First-principles data

orthorhombic CuP4Se4I [Cmce] by r²SCAN+rVV10 -> mean vibrational wavenumber of the Cu sublattice 137 cm-1, mean vibrational wavenumber of the P sublattice 313 cm-1, mean vibrational wavenumber of the Se sublattice 137 cm-1, mean vibrational wavenumber of the I sublattice 77 cm-1
orthorhombic TiP2S6 [Fdd2], T = 300 K by r2SCAN -> size of cubic forces relative to harmonic forces in per cent for classical thermal motion 17, percentage contribution of four-phonon processes to the scattering of heat-carrying phonons 17, coherence contribution to lattice thermal conductivity in percent 7
Zn2SeS [R3m] by r2SCAN -> max. polar LO freq. 333 cm-1
MgHg2Te3 [Cc] by r²SCAN+rVV10 and r²SCAN (remark: signs depend on the cell's orientation) -> piezoelectric modulus e31 0.05 C/m², piezoelectric modulus e32 0.04 C/m², piezoelectric modulus e33 -0.12 C/m², piezoelectric modulus e35 0.01 C/m²
KCr(SO4)2 [P-3] by HSE06 -> electronic dielectric constant 2.67, refractive index 1.63, double refraction 0.051, sub-bandgap reflectance 0.058, electronic contribution to the polarizability 13.5 Å³ per formula unit
CrP4 [C2/c] by r2SCAN -> vibrational Helmholtz free energy at 50 K 60 meV/atom, vibrational Helmholtz free energy at 100 K 59 meV/atom, vibrational Helmholtz free energy at 200 K 51 meV/atom, vibrational Helmholtz free energy at 298 K 36 meV/atom, vibrational Helmholtz free energy at 600 K -49 meV/atom, vibrational Helmholtz free energy at 1000 K -218 meV/atom
ullmannite-type BiIrSe, electrons as charge carriers by HSE06 + spin-orbit coupling -> peak thermoelectric power factor per relaxation time at 300 K 17 ×10¹⁰ W/(m K² s), peak thermoelectric power factor per relaxation time at 600 K 50 ×10¹⁰ W/(m K² s), peak thermoelectric power factor per relaxation time at 900 K 82 ×10¹⁰ W/(m K² s)
cubic V-Fe-Ru-Al compound VFeRuAl [F-43m] by r2SCAN -> mean force-constant self-term for V 203 N/m, mean force-constant self-term for Fe 200 N/m, mean force-constant self-term for Ru 291 N/m, mean force-constant self-term for Al 198 N/m